First-principles data

DFT-HSE06 run on 2H-WSe2 [P63/mmc], Ir on W's site finished: nearest-neighbour distance dNN of Ir (neighbour: Se), charge +1 = 2.44 Å, Δr(Ir) from the lattice site, q = +1 = 0.30 Å, nearest-neighbour distance dNN of Ir (neighbour: Se), charge 0 = 2.44 Å, Δr(Ir) from the lattice site, q = 0 = 0.31 Å, nearest-neighbour distance dNN of Ir (neighbour: Se), charge -1 = 2.40 Å, Δr(Ir) from the lattice site, q = -1 = 0.64 Å